DFT results

1. AlAs (F-43m) with Si on 3.12% of the Al sites (6.8×10²⁰ cm⁻³), periodic array of neutral dopants, at the undoped r2SCAN lattice, no spin-orbit coupling: LAK on r2SCAN geometries (remark: the same calculation in HSE06 missed its lab check) calculated Δ(E_C − E_V) on doping for the host-like band edges -0.028 eV
2. bulk SiGe (F-43m) in which O substitutes for 6.25% of the Si (N_O = 1.5×10²¹ cm⁻³), ordered alloy, periodic array of neutral dopants, at the undoped r2SCAN lattice, site symmetry mm2, no spin-orbit coupling: HSE06 on r2SCAN geometries (remark: not checked against measurements; the host is distorted throughout the cell; another form is close in energy, and other methods may prefer it; other states lie between the host-like edges) calculated Δ(E_C − E_V) on doping for the host-like band edges 0.502 eV, calculated energy gap between the highest occupied and lowest unoccupied bands of the doped cell on the k-point mesh 0.538 eV
3. carbon-doped cubic BN (space group F-43m), 3.12% N-site substitution, 2.7×10²¹ cm⁻³, periodically repeated neutral impurity with -43m point symmetry, at the pure host's r2SCAN lattice constants, SOC not included: HSE06 on r2SCAN geometries (remark: this method missed its lab check; another form is close in energy, and other methods may prefer it) calculated Δ(E_C − E_V) on doping for the host-like band edges -0.342 eV
4. F-43m BAs host with silicon incorporated at 1.56% of the arsenic lattice positions (5.7×10²⁰ cm⁻³), periodic dopants in charge state q = 0, undoped lattice parameters from r2SCAN, w/o SOC: r²SCAN (remark: the same calculation in HSE06 missed its lab check) calculated Δ(E_C − E_V) on doping for the host-like band edges -0.038 eV